Simulation summary

Calculations on InGaB2N4 in P1, no. 1 with GGA-PBEsol yield an electron effective mass of 0.30 m0.
Calculations on Pd4AuCuSn4 in Pm, no. 6 with GGA-PBEsol yield an elastic-constant Debye temperature TD of 183.7 K.
With GW (G0W0@PBE), we obtain for AlBN2 in P-4m2 a calculated minimum direct band gap of 4.582 eV.
Calculations on Fe2Pd8Co in C2/m with MACE-MPA-0 (machine-learned potential) yield a compression modulus of 164 GPa.
Calculations on CsLiTeBr4Cl2 in C2, no. 5 (at 4 gigapascals) with TASK (remark: doubtful) yield a harmonic average of the effective mass of holes over crystal directions of 3.070 m0.
Calculations on Mn3FePb2F12 in C2, no. 5 with PBEsol+DMFT yield a long-time d-shell moment in the paramagnet (maximum over sites) of 4.914 Bohr magnetons and an instantaneous d-shell moment (maximum over sites) of 4.922 Bohr magnetons.
Calculations on Ba2SnAs2 in Immm, no. 71 with r²SCAN yield a density of states within about 0.2 eV of the Fermi energy of 0.287 states/eV per atom.
Calculations on Xe in Fm-3m, no. 225 (at 4 gigapascals) with evGW0@r2SCAN yield a calculated minimum direct band gap of 9.646 eV. In experiments on Xe (solid, Fm-3m) at ambient pressure, the band gap is 9.33 eV.